formula & case & functional & mean bond length ⟨Pt–O$_{w}$⟩ [Å] & ⟨n$_{HB}$⟩ donated to outer-shell waters & average number of hydrogen bonds accepted from outer-sphere water molecules \\
\hline
[Pt(H$_{2}$O)$_{4}$]²⁺ complex in water & singlet, square-planar structure & B3LYP-D4/C-PCM with 12 explicit outer waters & 2.042 & 8 & 1.7 \\